{"formula": "trigonal Mg2 O3 V1", "sg": "No. 164", "xc": "Boltzmann equation in r2SCAN+U", "remark": "without scattering by spins", "ratio of maximum to minimum directional lattice thermal conductivity at 300 K from the Boltzmann transport equation with r2SCAN+U": 1.36, "κ_lat along the lowest-conductivity axis (T = 300 K, BTE, r²SCAN+U) [W/(m K)]": 24.96, "average lattice thermal conductivity at 300 K from the Boltzmann transport equation with r2SCAN+U [W/(m K)]": 31.02, "r2SCAN+U direction-averaged lattice thermal conductivity κ_L for 20 nm grains at 300 K [W/(m K)]": 12.2}
{"formula": "CuV2O6", "sg": "P-1", "xc": "Boltzmann equation in r2SCAN+U", "remark": "without scattering by spins", "ratio of maximum to minimum directional lattice thermal conductivity at 300 K from the Boltzmann transport equation with r2SCAN+U": 2.87, "κ_lat along the lowest-conductivity axis (T = 300 K, BTE, r²SCAN+U) [W/(m K)]": 2.73, "isotropically averaged lattice contribution to the thermal conductivity at 300 K (DFT+U, r2SCAN functional) [W/(m K)]": 5.25}
{"formula": "orthorhombic Cu2 Ni1 O3", "sg": "No. 59", "xc": "Boltzmann equation in r2SCAN+U", "remark": "without scattering by spins", "ratio of maximum to minimum directional lattice thermal conductivity at 300 K from the Boltzmann transport equation with r2SCAN+U": 1.64, "κ_lat along the lowest-conductivity axis (T = 300 K, BTE, r²SCAN+U) [W/(m K)]": 15.62, "average lattice thermal conductivity at 300 K from the Boltzmann transport equation with r2SCAN+U [W/(m K)]": 20.46, "r2SCAN+U direction-averaged lattice thermal conductivity κ_L for 20 nm grains at 300 K [W/(m K)]": 6.19}
{"formula": "triclinic Cu3 O14 V4 Zn1", "sg": "No. 1", "xc": "Boltzmann equation in r2SCAN+U", "remark": "without scattering by spins", "ratio of maximum to minimum directional lattice thermal conductivity at 300 K from the Boltzmann transport equation with r2SCAN+U": 1.90, "lattice thermal conductivity along the least conductive direction at 300 K (r2SCAN+U) [W/(m K)]": 0.94, "average lattice thermal conductivity at 300 K from the Boltzmann transport equation with r2SCAN+U [W/(m K)]": 1.48}
{"formula": "cubic Mg1 Mo2 O4", "sg": "No. 227", "xc": "Boltzmann equation in r2SCAN+U", "remark": "without scattering by spins", "ratio of maximum to minimum directional lattice thermal conductivity at 300 K from the Boltzmann transport equation with r2SCAN+U": 1.00, "κ_lat along the lowest-conductivity axis (T = 300 K, BTE, r²SCAN+U) [W/(m K)]": 30.79, "isotropically averaged lattice contribution to the thermal conductivity at 300 K (DFT+U, r2SCAN functional) [W/(m K)]": 30.8}
{"formula": "ferrous pseudobrookite (FeTi₂O₅)", "xc": "Boltzmann equation in r2SCAN+U", "remark": "without scattering by spins", "ratio of maximum to minimum directional lattice thermal conductivity at 300 K from the Boltzmann transport equation with r2SCAN+U": 1.12, "κ_lat along the lowest-conductivity axis (T = 300 K, BTE, r²SCAN+U) [W/(m K)]": 7.43, "average lattice thermal conductivity at 300 K from the Boltzmann transport equation with r2SCAN+U [W/(m K)]": 7.74, "r2SCAN+U direction-averaged lattice thermal conductivity κ_L for 50 nm grains at 300 K [W/(m K)]": 4.2}
{"formula": "triclinic Fe8 O9", "sg": "No. 2", "xc": "Boltzmann equation in r2SCAN+U", "remark": "without scattering by spins", "ratio of maximum to minimum directional lattice thermal conductivity at 300 K from the Boltzmann transport equation with r2SCAN+U": 1.17, "lattice thermal conductivity along the least conductive direction at 300 K (r2SCAN+U) [W/(m K)]": 3.77, "average lattice thermal conductivity at 300 K from the Boltzmann transport equation with r2SCAN+U [W/(m K)]": 4.10}
{"formula": "Ca2CuO3", "sg": "Immm", "xc": "Boltzmann equation in r2SCAN+U", "remark": "without scattering by spins", "ratio of maximum to minimum directional lattice thermal conductivity at 300 K from the Boltzmann transport equation with r2SCAN+U": 1.30, "κ_lat along the lowest-conductivity axis (T = 300 K, BTE, r²SCAN+U) [W/(m K)]": 8.75, "average lattice thermal conductivity at 300 K from the Boltzmann transport equation with r2SCAN+U [W/(m K)]": 9.72, "r2SCAN+U direction-averaged lattice thermal conductivity κ_L for 20 nm grains at 300 K [W/(m K)]": 5.17}
{"formula": "NiGaCrO4", "sg": "P4122", "xc": "Boltzmann equation in r2SCAN+U", "remark": "without scattering by spins", "ratio of maximum to minimum directional lattice thermal conductivity at 300 K from the Boltzmann transport equation with r2SCAN+U": 1.01, "κ_lat along the lowest-conductivity axis (T = 300 K, BTE, r²SCAN+U) [W/(m K)]": 46.37, "isotropically averaged lattice contribution to the thermal conductivity at 300 K (DFT+U, r2SCAN functional) [W/(m K)]": 46.82}
{"formula": "double perovskite Sr₂NiMoO₆", "sg": "No. 87", "xc": "Boltzmann equation in r2SCAN+U", "remark": "without scattering by spins", "ratio of maximum to minimum directional lattice thermal conductivity at 300 K from the Boltzmann transport equation with r2SCAN+U": 1.22, "κ_lat along the lowest-conductivity axis (T = 300 K, BTE, r²SCAN+U) [W/(m K)]": 2.48, "average lattice thermal conductivity at 300 K from the Boltzmann transport equation with r2SCAN+U [W/(m K)]": 2.66, "r2SCAN+U direction-averaged lattice thermal conductivity κ_L for 20 nm grains at 300 K [W/(m K)]": 2.03}
{"formula": "ZnNi4O5", "sg": "C2/m", "xc": "Boltzmann equation in r2SCAN+U", "remark": "without scattering by spins", "ratio of maximum to minimum directional lattice thermal conductivity at 300 K from the Boltzmann transport equation with r2SCAN+U": 1.50, "lattice thermal conductivity along the least conductive direction at 300 K (r2SCAN+U) [W/(m K)]": 15.2, "average lattice thermal conductivity at 300 K from the Boltzmann transport equation with r2SCAN+U [W/(m K)]": 19.30}
{"formula": "monoclinic Co1 O8 P2 Sn1", "sg": "No. 11", "xc": "Boltzmann equation in r2SCAN+U", "remark": "without scattering by spins", "ratio of maximum to minimum directional lattice thermal conductivity at 300 K from the Boltzmann transport equation with r2SCAN+U": 1.54, "κ_lat along the lowest-conductivity axis (T = 300 K, BTE, r²SCAN+U) [W/(m K)]": 4.07, "average lattice thermal conductivity at 300 K from the Boltzmann transport equation with r2SCAN+U [W/(m K)]": 5.40, "r2SCAN+U direction-averaged lattice thermal conductivity κ_L for 50 nm grains at 300 K [W/(m K)]": 2.8}